Q: What does a photodiode's simulation (drift-diffusion, with HSE06's gap and AMSET on r²SCAN's bands) give for orthorhombic SrGa2Te4 (Cccm, No. 66)?
A: The PD bandwidth is 10.71 GHz, the bandwidth × quantum efficiency is 10.71 GHz, the photocurrent density at saturation is 708.4 A/cm² and the QE (λ = 213 nm) is 100 %.

Q: What does DFT-r2SCAN give for a (001)-oriented orthorhombic NdCoAl4 surface (Pmma, No. 51) (spin polarization neglected)?
A: The surface energy per unit area is 1.3 J m⁻².

Q: What does DFT-PBEsol give for orthorhombic TaRhP (Pnma, No. 62)?
A: The G-modulus is 88 GPa and the Young's modulus (Y) is 237 GPa.

Q: What does DFT-r2SCAN give for tetragonal La8Ir4Pd (I4/mcm, No. 140)?
A: The theoretical band gap Eg is 0.0 eV.

Task: estimate the DFT-r2SCAN result for Th2NiC2 (I4/mmm).
Answer: net spin moment 0.0 μ_B/atom

Q: What does DFT-r2SCAN give for hexagonal TcRu3 (P63/mmc, No. 194)?
A: The formation energy from the elements is -0.1 eV per atom.

Task: estimate the DFT-r2SCAN result for monoclinic Ag2ZnSiSe3S (Cm, No. 8).
Answer: κ_lat along the a axis at 300 K from the phonon Boltzmann equation in r2SCAN 0.80 W/mK, b-axis lattice thermal conductivity at 300 K from the Boltzmann transport equation with r2SCAN 0.74 W/mK, c-axis lattice thermal conductivity at 300 K from the Boltzmann transport equation with r2SCAN 0.60 W/mK, phonon mean free path at 50% cumulative lattice thermal conductivity at 300 K (BTE, r2SCAN) 5.6 nm, average LTC at 300 K excluding isotope scattering, from r2SCAN Boltzmann transport calculations 0.71 W/mK and four-phonon contribution to the total scattering rate of heat-carrying phonons at 300 K (BTE, r2SCAN) 25.2 %

Q: What does HSE06, with r²SCAN's spin-orbit correction give for cubic Cd4TeSe3 (P-43m, No. 215)?
A: The theoretical absorber energy bandgap (Eg) in the photodiode is 1.24 eV.

Task: estimate the Slack's formula on r²SCAN's elastic constants result for triclinic MgS2O7 (P-1, No. 2).
Answer: phonon thermal conductivity at T = 300 K (Slack model) 1.87 W/mK

Q: What does DFT-r2SCAN give for cubic ZrFe3 (Pm-3m, No. 221)?
A: The formation energy from the elements is 0.2 eV per atom.

Q: What does DFT-r2SCAN give for tetragonal Nb5Si3 (I4/mcm, No. 140)?
A: The crystal density is 7.13 g/cm³, the signed distance to the hull of all other phases (positive above) is 44 meV per atom, the cohesive energy Ec is 6.46 eV per atom and the electronic density of states at the Fermi level N(EF) is 0.47 per eV per atom.
As measured, Nb5Si3 (I4/mcm) has a density of 7.15 g/cm³ (β, W5Si3 type).

Task: estimate the DFT-HSE06 result for hexagonal AlSe (P63/mmc, No. 194).
Answer: theoretical band gap Eg 1.9 eV